{"formula": "rhombohedral ordered Sn0.4Si0.6", "sg": "R3m, No. 160", "xc": "GGA-PBE", "DOS within ~0.2 eV of EF [states/eV per atom]": 0.134}
{"formula": "orthorhombic PtCoSi2", "sg": "Pmm2, No. 25", "xc": "r²SCAN", "remark": "doubtful", "DOS within ~0.2 eV of EF [states/eV per atom]": 0.459}